Simulation summary

PBEsol on r²SCAN geometries predicts that vacancy-mediated migration of La in ruthenium monosilicide (RuSi) (Pm-3m, No. 221) (replacing ruthenium, with a ruthenium-site vacancy as its partner) (remark: the same calculation in r2SCAN missed its lab check; an upper bound) has an extrinsic diffusion activation energy (fixed vacancy concentration) of 2.41 eV.

DLPNO-CCSD(T)/CBS//B3LYP-D4 plus ωB97M-V/SMD solvation gives the process H<sub>2</sub>O + Si(OH)<sub>3</sub>(SiH(SiH<sub>3</sub>)<sub>2</sub>) → Si(OH)<sub>4</sub> + SiH<sub>2</sub>(SiH<sub>3</sub>)<sub>2</sub> in the aqueous phase (undissociated species, c = 1 mol/L, pure H2O as implicit solvent only) (remark: checked against only a few measurements) a reaction Gibbs energy Δ<sub>r</sub>G at 25 °C of -117.4 kJ/mol.

rev-vdW-DF2//r²SCAN+rVV10 predicts that the etch step (*NH)2(*O)Si(OH) + HF(g) + HF(g) → (*NH)(*O)SiF(OH) + *NH2 + HF(g) (HF breaking the Si-N back bond, with a second HF as the proton's relay) on amorphous Si2N2O with 1.7 NH2, 3.4 OH and 3.4 NH per nm² (at the Si that starts bonded to O at 1.62, O at 1.66, N at 1.70 and N at 1.73 Å, whose 1.73 Å bond breaks, 1.18 nm² cell) (remark: not checked against measurements; its edge-sharing tetrahedra may be unusually reactive; one patch of a glass that a learned potential made; one site of one small amorphous model; the surface is metastable, as it has a lower form) has an E(separated products) − E(separated reactants) of -1.06 eV, a ΔE (separated reactants → adsorbed products) of -1.56 eV and an E<sub>des</sub> of the gaseous product of 0.50 eV.

r²SCAN-D4//ωB97X-D3(BJ) predicts that an intermediate in the gas-phase ligand metathesis VOCl<sub>3</sub> + AlH(CH<sub>3</sub>)<sub>2</sub> → VH(O)Cl<sub>2</sub> + Al(CH<sub>3</sub>)<sub>2</sub>Cl (off-pathway species, S = 0, with both reactant-side and product-side bonds) (remark: not checked against measurements) has a H<sub>rel</sub> (298 K, separated reactants as zero) of -101.5 kJ/mol.

RPBE//rev-vdW-DF2 predicts that the reaction Ni(acac)2(g) + 1/2 (CH3)3CNH2(g) → Ni(s) + 2 Hacac(g) + 3/4 C2H4(g) + 1/2 HCN(g) (Hacac: acetylacetone (enol), acac: acetylacetonate) (remark: this method missed its lab check, putting depositions too far uphill) has a reaction energy without zero-point or thermal corrections of 1.13 eV, a thermodynamic driving force as ΔG of reaction at 200 °C, each gas at 1 bar of -0.53 eV, a thermodynamic driving force as ΔG of reaction at 300 °C, each gas at 1 bar of -0.84 eV and a thermodynamic driving force as ΔG of reaction at 400 °C, each gas at 1 bar of -1.13 eV.

rev-vdW-DF2 predicts that SiCl<sub>4</sub> on Si-precovered (13.7 nm⁻²), Si-terminated NbSi<sub>2</sub>(10-12) (supercell area of 1.53 nm²) (remark: this method missed its lab check on clean surfaces; the layer has a lower arrangement that the search missed) has an adsorption energy ΔE<sub>ads</sub> (exothermic negative) of -0.46 eV and an E<sub>ads</sub> − E<sub>ads</sub>(clean surface), positive if weaker of -0.06 eV.

r²SCAN with half a core hole gives an O atom (neighbours Ga at 1.88 Å (which has 5 O), In at 2.16 Å (5 O), In at 2.20 Å (5 O), Ga at 2.20 Å (5 O); 1.39 Å from the defect) at an O vacancy (charge 0; the missing O was bonded to 2 In and 2 Ga; nearest metals In at 1.8 Å, Ga at 2.1 Å, Ga at 2.1 Å, In at 2.6 Å and Ga at 3.3 Å) in a-InGaO (In:Ga = 1:2) (remark: such values missed their lab check; a learned potential made the glass) an E<sub>onset</sub>(with defect) − E<sub>onset</sub>(without defect) for the same atom's O K-edge absorption of 0.63 eV and a ΔE<sub>centroid</sub> (O K-edge XAS, relative to the same atom without the defect) of -0.35 eV.

HSE06 ΔSCF on r²SCAN geometries predicts that a N–Ba defect pair (N<sub>O</sub>–Ba<sub>Hf</sub>) in monoclinic hafnium oxide (charge -1, on the O site with 3 Hf at 2.04 to 2.14 Å, atom: Hf with 6 O at 1.99 to 2.79 Å and 1 N at 2.06 Å, 2.1 Å from the defect) (remark: such values missed their lab check, which had only other elements; the frozen core may make Hf's shifts 10 to 20% too large) has a binding-energy shift of the Hf 4f photoemission peak from its position in the defect-free material of -0.42 eV.